r2SCAN on r2SCAN+rVV10 geometries run on surface-hydroxylated m-HfO₂(001) (7.6 OH_br/nm²), Hf atom (in C4H12HfN2; bonded to 2 N, and to 3 O of the surface) of the adsorbed product of the step O-H* + O-Hf(NMe2)3* → (O)2Hf(NMe2)2* + HNMe2 (earlier: Hf(NMe2)4 binds at O-H and loses NMe2 as HNMe2), surface coverage 0.95 nm⁻² (remark: the product may have lower forms) finished: net Bader charge of the hafnium atom in the ground state = 2.47 e, Bader charge of Hf with the core hole (hole charge included) = 2.55 e, increase in the adsorbate's Bader electron population with the core hole (an overestimate of the charge transfer) = 0.48